Computed values

compound  symmetry  case  theory  remark  result
Ba1 Co1 O1 S1  P2$_{1}$/m  Cl incorporated on the S sublattice, sublattice concentration 1/8  r2SCAN+rVV10  -  net spin magnetization integrated over the cell 1 μ_B; maximum site-projected spin moment 2.265 μ_B
Ba1 Mg2 Mn1 Se4  P2$_{1}$/m  neutral Ba-site vacancy, 32-atom supercell  r²SCAN  doubtful: the moment doesn't fit the electron count, so bands are partly filled on this k-mesh  net spin magnetization integrated over the cell 1.413 μ_B; maximum site-projected spin moment 4.177 μ_B
orthorhombic YAlO$_{3}$  -  P incorporated on the O sublattice (4-fold site), doped with 4.17% phosphorus  PBEsol+SOC  -  net spin magnetization integrated over the cell 1 μ_B; maximum site-projected spin moment 0.298 μ_B; maximum absolute m$_{orb}$ over all atomic sites 0.004 μ_B
cooperite (PtS)  -  Mo incorporated on the Pt sublattice, doped with 12.5% molybdenum  WC  doubtful: the moment doesn't fit the electron count, so bands are partly filled on this k-mesh  net spin magnetization integrated over the cell 3.582 μ_B; maximum site-projected spin moment 2.864 μ_B
Cr1 Na2 Sc1 Se4  P2/m  S incorporated on the Se sublattice (next to 1 Cr, 3 Na and 2 Sc), sublattice concentration 1/16  r2SCAN+rVV10  -  net spin magnetization integrated over the cell 12 μ_B; maximum site-projected spin moment 3.067 μ_B
Bi2 Cd1 O6 Pb1  R3  N incorporated on the O sublattice (site 1 of 2), sublattice concentration 1/24  r²SCAN  -  net spin magnetization integrated over the cell 1 μ_B; maximum site-projected spin moment 0.568 μ_B
Al1 Mn1  Pm$\bar{3}$m  Nb incorporated on the Al sublattice, sublattice concentration 1/16  HSE  doubtful  net spin magnetization integrated over the cell 58.23 μ_B
Ba2 Ge1 O6 Zr1  Fm$\bar{3}$m  neutral Zr-site vacancy, 40-atom supercell  GGA-PBEsol  doubtful: the moment doesn't fit the electron count, so bands are partly filled on this k-mesh  net spin magnetization integrated over the cell 3.333 μ_B; maximum site-projected spin moment 0.277 μ_B